Calculated properties

[HSE06] monoclinic hafnia, complex of an Al dopant on a Hf site and interstitial Li, charge +1, spin 1/2, about C1 symmetry, nucleus: O with 3 Hf at 2.05 to 2.12 Å, 4.93 Å from the atom with the most spin: ¹⁷O hyperfine coupling (A_xx + A_yy + A_zz)/3 = -2.69 MHz, ¹⁷O anisotropic hfi parameter (A∥ − a)/2 = -2.38 MHz, ∫(ρ↑ − ρ↓) dV over the atom's Voronoi cell = 0.013 electrons, p-orbital spin population in the atom's PAW sphere = 0.011 electrons
[HSE06] 4H-silicon carbide in P63mc, No. 186, complex of a P dopant on a C site and a vanadium dopant on a Si site, 4H polytype, charge +1, spin 1/2, on the quasi-cubic site of C and the quasi-cubic site of Si, about Cs symmetry, nucleus: C with 3 Si at 1.86 Å and 1 V at 1.96 Å, 1.96 Å from the atom with the most spin, mean of 2 alike: A(¹³C) principal value (smallest in magnitude) = -8.52 MHz, principal ¹³C hyperfine coupling constant of intermediate magnitude = -16.7 MHz, largest-magnitude principal component of the carbon-13 HFC tensor = -17.5 MHz, core-polarization correction to the ¹³C Fermi-contact hyperfine coupling = 0.82 MHz
[HSE06 on r²SCAN geometries] amorphous indium gallium oxide with an atomic In:Ga ratio of 2:1, In atom (bonded to 5 O at 2.00 to 2.39 Å), defect-free, quenched sample 4 (remark: such values missed their lab check, which had only other elements; a learned potential made the glass): QCC C_Q for In-115 = 328 MHz
[rev-vdW-DF2] α-cristobalite SiO2(101) with 4.9 single silanols per nm², band of the C-N stretch of N bonded to C and Mo (mixed with the rock of CH3 bonded to C; skeletal bend at C bonded to three C and N; the lower in wavenumber of 2 such; one mode per cell) at the reacting site after the step O-H* + Mo(NtBu)2(NMe2)2 → O-Mo(NtBu)2(NMe2)* + HNMe2, 1.6 nm² cell (remark: the product may have lower forms): average length of the stretching bonds = 1.457 Å
[rev-vdW-DF2] out-diffusion of oxygen at the (111) face of palladium, the most weakly bound atom of an adsorbed layer of 10.1 O atoms/nm² (6 per cell), with the others left on the surface, from its most stable site 2.15 to 4.3 Å deep to that up to 2.15 Å deep (remark: not checked against measurements; the saddle leads to a state with another adatom moved): overall classical barrier height (ZPE excluded) = 0.63 eV, ZPE correction to the activation energy = -0.03 eV, pre-exponential factor at 300 °C = 8.1e+12 s⁻¹
[LDA] layered hexagonal (held flat) Zn0.67Mg0.33O with uncompensated vacancies on 4.17% of the O sites, stress-free, one quasi-random Zn32Mg16O46 cell (remark: not checked against measurements): total energy relative to the wurtzite structure = 61.2 meV per formula unit
[r2SCAN] amorphous indium gallium zinc oxide with an atomic ratio of In:Ga:Zn = 5:1:6, In atom (bonded to 6 O; 2.52 Å from the defect) at interstitial H (charge -1; as a hydroxyl; nearest metals Zn at 2.2 Å, Zn at 2.4 Å, In at 2.5 Å, Zn at 2.7 Å and In at 2.7 Å) (remark: such values missed their lab check, which had only other elements; a learned potential made the glass; it may ionize in a larger cell; metals trap two of the electrons, and in HSE06 such forms are almost never as stable as charge +1): QCC C_Q for In-115 = 157 MHz, electric field gradient asymmetry parameter = 0.49
[ωB97M-V/SMD//B3LYP-D4] Si(OH)3-OC(O)CH3 dissolved in water, before any attack on the bond shown by the dash: Wiberg bond order (WBO) of the silicon–oxygen bond to the leaving group = 0.62, central Si atomic charge (IAO) = 1.97 e, leaving O atom charge (IAO) = -0.71 e, HOMO eigenvalue = -10.875 eV, LUMO level (possibly a diffuse orbital) = 0.649 eV
[r²SCAN on HSE06 geometries] bixbyite In2O3 in Ia-3, C on O's site, charge +3, spin 1/2, about C1 symmetry, nucleus: In with 5 O at 2.11 to 2.18 Å, 3.32 Å from the atom with the most spin (remark: this charge is never the stable one; the isotropic part lacks core polarization): indium-115 isotropic HFC constant = 894 MHz, ¹¹⁵In dipolar hyperfine coupling T (A∥ = A_iso + 2T) = 32.3 MHz
[optB88-vdW//rev-vdW-DF2] reaction Ir(C2H4)2(acac)* → Ir(CH3C(O)CC(CH3)O)(C2H4)2* + H* on Ir(111) precovered with 15.5 Zn per nm², 1.61 nm² cell, acac: acetylacetonate (remark: the same calculation in rev-vdW-DF2 missed its lab check on clean surfaces' barriers; the barrier may be far too high, as the path may not begin at the reactant's lowest pose; it binds differently on the clean surface): E_TS(covered) − E_TS(clean), both relative to the gas phase = 2.32 eV
[HSE06 ΔSCF on r²SCAN geometries] zinc-blende CdTe in F-43m, Sb on Cd's site, charge +1, atom: Cd with 4 Te at 2.82 to 2.89 Å, 4.7 Å from the defect (remark: such values missed their lab check, which had only other elements): Cd 3d binding energy shift with respect to the pristine bulk = 0.30 eV
[RPBE ΔSCF on r²SCAN+rVV10 geometries] bare Co(0001), S atom (bonded to 3 Co of the surface) of reacted SOCl2 (split into S (on Co), O (on Co) and 2 × Cl (on Co)), coverage 1.19 per nm² (remark: other products may be lower): E_B(S 2p3/2) (E_F = 0, calibrated to one experimental line) = 160.95 eV